monoclinic HfNbS₄ in #10, Sb-for-Nb substitution (Sb_Nb), site fraction 1/4 by DFT (LDA) (remark: doubtful: it includes the strain energy of another functional's geometry) => ΔE_sub 2.7 eV
rhombohedral ordered In₀.₅Ga₁.₅O₃ in #146, Mg-for-Ga substitution (Mg_Ga) (site 1 of 3), site fraction 1/12 by MACE-MPA-0 (machine-learned potential) => ΔE_sub -0.9 eV
tetragonal ordered Sr₀.₅Ca₀.₅F₂ in #123, Y-for-Ca substitution (Y_Ca), site fraction 1/4 by RPBE (remark: doubtful: it includes the strain energy of another functional's geometry) => ΔE_sub 2.2 eV
rhombohedral Au₂In₃Sn in #160, Bi-for-Sn substitution (Bi_Sn), site fraction 1/4 by PET-MAD-S 1.6 (machine-learned potential) => ΔE_sub 0.3 eV
trigonal ordered Sn₀.₁₂₅Ge₀.₆₂₅Si₀.₂₅ in #156, As-for-Si substitution (As_Si) (site 2 of 2), site fraction 1/8 by DFT (LDA) => ΔE_sub 0.3 eV
orthorhombic ordered In₀.₅Ga₀.₅P in #31, Sn-for-Ga substitution (Sn_Ga), 1-in-8 doping, with -2.25% equibiaxial strain parallel to (001) by SevenNet-l3i5 (machine-learned potential) => ΔE_sub 0.8 eV
cubic ordered Cd₀.₂₅Zn₀.₇₅Se in #215, Ga-for-Cd substitution (Ga_Cd), site fraction 1/4 by RPBE (remark: doubtful: it includes the strain energy of another functional's geometry) => ΔE_sub 0.9 eV
trigonal ordered Ge₀.₆₂₅Si₀.₃₇₅ in #156, As-for-Ge substitution (As_Ge) (site 2 of 5), site fraction 1/20 by MACE-MPA-0 (machine-learned potential) => ΔE_sub 0.0 eV